First-principles data

| formula | symmetry | case | functional | remark | result |
|---|---|---|---|---|---|
| the gas-phase protolysis Nb((CH3)3CN)(N(CH3)2)3 + CH3CH(CH3)OH → Nb(CH3CH(CH3)O)((CH3)3CN)(N(CH3)2)2 + HN(CH3)2 | - | - | PBE0-D3(BJ)//ωB97X-D3(BJ) | the same calculation in ωB97M-V missed its lab check on transition metals' reaction enthalpies | 298 K reaction enthalpy -61.9 kJ/mol |
| one cobalt adatom on a 1×1 commensurate rhodium overlayer two atomic layers thick on Cu(111) | - | - | transition-state theory on PBEsol with r²SCAN+rVV10's prefactor | not checked against measurements; a lower route may have been missed; probably depends on the cell's size; the added element's arrangement is assumed | hopping rate per path in the second easiest direction at 25 °C 3700 s⁻¹; hopping rate per path in the second easiest direction at 100 °C 220000 s⁻¹; hopping rate per path in the second easiest direction at 250 °C 2.4e+07 s⁻¹; hopping rate per path in the second easiest direction at 400 °C 3.2e+08 s⁻¹ |
| neutral Lu atom interacting with a second neutral Lu atom in vacuum | - | collision: head-on, energy: CM frame, electronic state: lowest found | scalar-relativistic r²SCAN | not checked against measurements | apsis of the collision at 1 eV 2.172 Å; apsis of the collision at 3 eV 1.991 Å; apsis of the collision at 10 eV 1.717 Å; apsis of the collision at 30 eV 1.459 Å; apsis of the collision at 100 eV 1.191 Å; apsis of the collision at 300 eV 0.966 Å |
| SiCl2SiCl3–Cl bond-breaking step Si2Cl6* → SiCl2SiCl3* + Cl* on Si-terminated C54-TiSi2(111) with 8.8 Cl nm⁻² preadsorbed | - | cell cross-section 1.36 nm^2 | optB88-vdW//rev-vdW-DF2 | the same calculation in rev-vdW-DF2 missed its lab check on clean surfaces' barriers; the layer has a lower arrangement that the search missed; the surface itself rearranges; counts from the reactant's rearranged layer; the search may have missed a lower arrangement of the layer; may include a further rebuilding of the surface; it binds differently on the clean surface | ΔE_TS relative to the clean surface (gas-phase reference for both) 1.45 eV |
| the aqueous cleavage of the Si-O bond of Si(CH3)F2-OSiH3 (a cluster model of a low-k organosilicate) by HF | - | 3 further explicit waters, etchant at 1 mol/L, associative path | DLPNO-CCSD(T)/CBS//B3LYP-D4 plus ωB97M-V/SMD solvation | this method missed its lab check; the change with temperature is unreliable | log10 of the Eyring rate constant per bond (s⁻¹) at 80 °C and 1 M etchant 1.9 |
| Ni6 adsorbed on clean wurtzite ZnO(10-10) | - | best structure from the search, no reaction with the substrate | PBEsol | the same calculation in r2SCAN+rVV10 missed its lab check; the intact adatom is only metastable | E_b = [n E_adatom/slab − E_cluster/slab − (n − 1) E_slab]/n 1.06 eV; binding energy of one atom to the rest of the adsorbed cluster, relative to an isolated adatom (positive if bound) 1.24 eV |
| gas-phase ion-pair formation e⁻ + InCl3(NCMe) → InCl2(NCMe)⁺ + Cl⁻ + e⁻ | - | NCMe: acetonitrile | CCSD(T)//ωB97X-D3(BJ) | not checked against measurements | E_th (thermochemical, 0 K) 7.15 eV |
| adsorbed AlF on Al-terminated Ni2Al3(10-11) | - | - | rev-vdW-DF2 | - | ΔZPVE on adsorption 0.05 eV; q_ads (Bader) -0.16 e; ΔΦ_ads at an area of 1.21 nm² per adsorbate 0.84 eV; ω_max of the adsorbate (harmonic) 775 cm⁻¹ |
| amorphous Ga-Zn oxide (Ga:Zn = 2:1) | - | O atom (bonded to 1 Ga and 3 Zn; 3.17 Å from the defect) at interstitial H (charge -1; as a hydroxyl; nearest metals Zn at 2.3 Å, Ga at 2.5 Å, Ga at 3.1 Å, Zn at 3.4 Å and Ga at 3.4 Å) | LAK on r²SCAN geometries | such values missed their lab check; a learned potential made the glass; metals trap two of the electrons | ¹⁷O quadrupolar coupling constant C_Q 2.35 MHz |
| silicon (100) surface (2×1) whose dimers each carry one hydrogen atom and one NH2 group, with all the groups on the same side of the row | - | surface N atom (bonded to 2 H and Si, and to In of the adsorbate; 0.1 Å below the adsorbate-free surface's top heavy atom) beside the adsorbed product of the step N-H* + InMe3 → N-InMe2* + CH4, areal coverage of 0.85 per square nanometer | r²SCAN on r²SCAN+rVV10 geometries | the product may have lower forms | Bader atomic charge q(N) in the electronic ground state -1.59 e; Bader charge of N with the core hole (hole charge included) -1.39 e |
| short-circuited W(110)/Pca2_1-ZrO2(001)/W(110) heterostructure | - | 8 cation planes thick, bcc W strained to fit the film, abrupt single-domain model, polarization counted from cubic fluorite, with 1/2 N added for each outermost cation at its top interface, polarized toward the top interface, at the interface that the polarization points toward | r²SCAN+rVV10 | not checked against measurements; the film reconstructed here | density of atomic contacts across the interface between film-side Zr and electrode-side W 30.0 per nm²; shortest contact distance between film Zr and electrode W atoms 2.80 Å; mean interfacial bond length between film Zr and electrode W 3.39 Å |
| Cl diffusion along the Σ9 (221)[1-10] symmetric tilt grain boundary in bcc Mo | - | - | PBEsol | the same calculation in r2SCAN missed its lab check | segregation energy referenced to the solute's lowest-energy site in bulk Mo (negative values favor segregation) -2.07 eV |
| wurtzite gallium nitride | #186 | pair made of zinc incorporated on the gallium sublattice and indium incorporated on the gallium sublattice (ZnGa–InGa), charge 0, spin 1/2, about Cs symmetry, nucleus: N with 2 Ga at 1.91 Å, 1 Zn at 1.98 Å and 1 In at 2.12 Å, 3.16 Å from the atom with the most spin | PBEsol on HSE06 geometries | - | isotropic hyperfine parameter A_iso of ¹⁴N 4.74 MHz; ¹⁴N dipolar HFCC A_dip (A∥ = A_iso + 2A_dip) 5.22 MHz; ¹⁴N quadrupole coupling constant e²qQ/h 0.71 MHz; site spin magnetisation (Voronoi-cell integration) 0.107 electrons |
| Si0.5Ge0.5 grown pseudomorphically on Si(001) | - | Ge vacancy (charge 0; 0.7 Å into the Si0.5Ge0.5 from the interface; nearest its centre are Si at 2.0 Å, Ge at 2.0 Å and Si at 2.1 Å) in a stack | PBEsol on HSE06 geometries | atoms' shifts narrowly missed their lab check; one small model of the interface; includes a wider rearrangement of the stack; atoms move off their sites | defect-induced Ge 2p core-level binding energy shift (initial-state approximation, mean of 2 atoms at 3.6 Å from the defect centre) 0.10 eV; defect-induced Si 2p core-level binding energy shift (initial-state approximation, mean of 2 atoms at 3.8 Å from the defect centre) -0.06 eV; defect-induced Si 2p core-level binding energy shift (initial-state approximation, mean of 6 atoms at 3.9 Å from the defect centre) -0.06 eV; defect-induced initial-state Si 2p core-level shift for one atom 4.4 Å from the defect center 0.03 eV |
| α-AlF3(01-12) with one added AlF3 unit | - | reaction Al* + 3 F* + Hdmae(g) → AlF2(dmae)(g) + HF(g) (dmae = 2-dimethylaminoethoxide) at the added Al atom (originally bonded to 5 F), 1.92 nm² cell | rev-vdW-DF2//r²SCAN+rVV10 | r2SCAN+rVV10 missed its lab check on which materials etch | net reaction energy per atom removed 2.07 eV |
| amorphous Si3N4 with 4.3 F and 4.3 NH per nm² | - | etch step (*N)3SiF + CH3F(g) → (*N)2SiF2 + *N(CH3) (CH3F breaking the Si-N back bond), at the Si that starts bonded to F at 1.58, N at 1.73, N at 1.77 and N at 1.80 Å, whose 1.80 Å bond breaks, 1.16 nm² cell | HSE06-D3(BJ)//r²SCAN+rVV10 | not checked against measurements; its edge-sharing tetrahedra may be unusually reactive; one patch of a glass that a learned potential made; one site of one small amorphous model; the surface is metastable, as it has a lower form | relative energy of the product (separated reactants = 0) -1.11 eV |
| monoclinic hafnium oxide | #14 | pair made of tungsten incorporated on the hafnium sublattice and lutetium incorporated on the hafnium sublattice (WHf–LuHf), charge 0, spin 1/2, about C1 symmetry, nucleus: Hf with 7 O at 2.04 to 2.32 Å, 3.41 Å from the atom with the most spin | DD-PBE0 on HSE06 geometries | - | site spin magnetisation (Voronoi-cell integration) 0.008 electrons |
| ZrO2 on Al2O3 (both amorphous) | - | O atom (bonded to 3 Al at 1.74 to 1.85 Å; 2.4 Å from the defect's centre; 3.0 Å into the amorphous Al2O3 from the interface) at an O vacancy (charge 0; 2.0 Å into the amorphous Al2O3 from the interface) in a stack | HSE06 ΔSCF | atoms' shifts narrowly missed their lab check; one small model of the interface; includes this model's interface dipole | O 1s BE shift (reference: mean peak position inside the amorphous ZrO2, defect absent) 0.84 eV |
| hydrolytic cleavage in water of the silicon–fluorine bond on a halogen-etched silicon surface modeled as a Si(SiH3)3–F cluster | - | pure water, 2 explicit water molecules added, via the associative pathway | ωB97M-V/SMD//B3LYP-D4 | this method missed its lab check | relative electronic energy of the pre-reactive complex (separated reactants set to zero) -32.7 kJ/mol; ΔE_elec of TS1 (Si-O formation) vs. separated reactants 21.9 kJ/mol; electronic energy change from the separated reactants to the first intermediate (adduct) 17.9 kJ/mol; electronic energy change from the isolated reactants to transition state 2 (hydrogen transfer) 25.2 kJ/mol; electronic energy of the second reaction intermediate (adduct) measured from the reactants at infinite separation 23.0 kJ/mol; relative electronic energy of TS3 (Si-F bond breaking with 2 H transfers) vs. separated reactants 28.9 kJ/mol |
| InAs:Y (F-43m, N_Y = 5.6×10²⁰ cm⁻³, 3.12% of In sites) | - | periodic dopant array, charge state q = 0, cell fixed to the undoped r2SCAN+rVV10 lattice, no SOC | r2SCAN | not checked against measurements | doped-to-undoped conduction band velocity ratio at the filling level for one electron per dopant, corrected for supercell band folding 0.95; Bloch spectral weight of the unfolded CB where E_F would lie if each dopant donated one electron 89 %; relative Y weight in conduction-band states at the one-electron-per-dopant filling level 1.6 %; CB weight on replaced host atom (undoped, at E_F for n = N_dopant) 2.0 % |
| aqueous oxidation of the Si-H bond of Si(SiH3)(CH3)(OH)-H (a cluster model of silicon with carbon) by peracetic acid | - | stepwise oxidation mechanism, 3 additional explicit waters, etchant concentration 1 mol/L | LC-ωPBE-D3(BJ)/SMD//B3LYP-D4 | this method missed its lab check; in ωB97M-V/SMD it lies below a neighboring minimum, so is no barrier from that side | ΔG(TS2, 2 H transfers) vs. separated reactants at 25 °C 79.1 kJ/mol |
| OsSi | Pm-3m | antisite disorder, long-range order parameter 0.75, where 1 is ordered and 0 random, begun with parallel moments | PBEsol | run without spin, though such a defect may be magnetic; the lattice partly rebuilt itself on relaxing; relaxed without spin | approximate percentage of the projected density of states at E_F on Si atoms 13 %; approximate percentage of the projected density of states at E_F on Os atoms 87 % |
| a shorted capacitor of polar (Pca21) ZrO2 (001) between Si-ended WSi2(001) electrodes | - | 8 cation planes thick, tetragonal WSi2 strained to fit the film, abrupt single-domain model, polarization counted from cubic fluorite, polarized from bottom to top, with one O moved from the film's outermost layer into the electrode at the top interface, one per 53 Å², neutral cell | RPBE on r²SCAN+rVV10 geometries | the same calculation in r2SCAN+rVV10 missed its lab check | ΔE for O transfer (film → electrode) 4.00 eV |
| the reaction SiClF3* → SiF3* + Cl* on Si-terminated ZrSi2(021) (axes c < a < b) | - | - | RPBE//rev-vdW-DF2 | not checked against measurements | reaction energy with each species adsorbed separately -0.99 eV |
| zirconium nitride | #225 | under [111] uniaxial tensile stress | RPBE | past the first instability in r2SCAN | true tensile stress at 35% strain 79.2 GPa; true tensile stress at 37.5% strain 81.0 GPa; true tensile stress at 40% strain 82.0 GPa; true tensile stress at 42.5% strain 82.4 GPa; true tensile stress at 45% strain 81.7 GPa; true tensile stress at 47.5% strain 80.2 GPa |
| α-Al2O3 | R-3c | C on O's site next to F on O's site, charge +1, spin 1, about C1 symmetry, nucleus: Al with 5 O at 1.85 to 1.99 Å and 1 C at 1.97 Å, 1.97 Å from the atom with the most spin | PBEsol on HSE06 geometries | the ground state is unsure; the isotropic part lacks core polarization | isotropic hyperfine parameter a for ²⁷Al 10.8 MHz; axial part b of the aluminum-27 hyperfine interaction (A∥ = A_iso + 2b) 3.95 MHz |
| glassy In2O3 | - | O atom (of a hydroxyl; neighbours In at 2.19 Å (which has 5 O), In at 2.31 Å (6 O), In at 2.47 Å (5 O); H at 0.974 Å; 0.97 Å from the defect) at interstitial H (charge +1; as a hydroxyl; nearest metals In at 2.6 Å, In at 2.7 Å, In at 3.1 Å, In at 3.3 Å and In at 3.4 Å) | r²SCAN ΔSCF | a learned potential made the glass; includes a lasting rearrangement of the glass; without the cell's charged background, about 0.2 eV higher per unit of positive charge | ΔBE(O 1s) relative to the O mean in the defect-free film 1.19 eV |
| 4H-silicon carbide | - | pair made of magnesium incorporated on the silicon sublattice and beryllium incorporated on the silicon sublattice (MgSi–BeSi), 4H polytype, charge 0, spin 1, on the hexagonal site of Si and the hexagonal site of Si, about C1 symmetry, nucleus: C with 1 Be at 1.79 Å, 2 Si at 1.85 to 1.86 Å and 1 Mg at 2.14 Å, 3.58 Å from the atom with the most spin | HSE06 | may be spin-contaminated | isotropic ¹³C hyperfine coupling constant 6.52 MHz; ¹³C anisotropic hyperfine parameter b (A∥ = a + 2b) 15.9 MHz; site spin magnetisation (Voronoi-cell integration) 0.345 electrons; PAW-sphere s spin population of the atom 0.008 electrons; site-projected net spin of p character (PAW sphere) 0.182 electrons |
| amorphous InGaZnO4 with 6.9 OH per nm² | - | band of the scissor of SiH2 bonded to two O (one mode per cell) at the reacting site after the step O-H* + O-SiH3* → (O)2SiH2* + H2 (earlier: SiH3(NiPr2) binds at O-H and loses NiPr2 as HNiPr2), 1.2 nm² cell | r²SCAN+rVV10 | such values missed their lab check in r2SCAN+rVV10; one small patch, and a learned potential made the glass; the product may have lower forms | harmonic frequency 997 cm⁻¹; harmonic wavenumber ν̃ of the deuterated analogue (D instead of H) 723 cm⁻¹ |
| loss of one H atom from adsorbed 2,4-pentanedionate to give CH3C(O)CHC(CH2)O(a) and H(a) on Ir(100) | - | acac: acetylacetonate | rev-vdW-DF2 | - | C-H bond length in the transition state (breaking bond) 1.34 Å; magnitude of the imaginary frequency at the transition state in the rigid-slab approximation 495 cm⁻¹; q_ads(TS), net Bader charge -0.83 e; zero-point energy correction to the forward activation energy -0.12 eV |
| ligand-exchange pathway from PtHCl(CO)2 + SiH4 to PtH2(CO)2 + SiH3Cl in the gas phase | - | - | PW6B95-D3(BJ)//ωB97X-D3(BJ) | not checked against measurements | TS enthalpy at 298 K relative to separated reactants (singlet pathway, step 1 of 2) 69.5 kJ/mol |
| o-phase Hf0.5Zr0.5O2 MIM stack (TiN(111) electrodes, O excess of 5.6 atoms nm⁻²) | - | N atom (bonded to 6 Ti at 2.13 to 2.17 Å; 3.0 Å from the defect's centre; 3.5 Å into the electrode from the electrode's outer plane that the polarization points away from) at an N vacancy (3.5 Å into the electrode from the electrode's outer plane that the polarization points towards) in a stack | LAK ΔSCF on r²SCAN geometries | atoms' shifts narrowly missed their lab check; one small model of the interface; the oxide has a head-to-head domain wall | N 1s binding energy shift with respect to the same atom without the defect 0.08 eV |